Simulation summary

Q: What does r²SCAN give for a neutral O vacancy in epsilon-Ag2V4O11 (C2/m) (remark: unsure)?
A: The change in total cell magnetization due to one vacancy is 0.00 μ_B.

Task: estimate the r2SCAN+rVV10 result for the (010) surface of Pb2PtO4 (Pbam).
Answer: surface energy per unit area 0.68 J m-2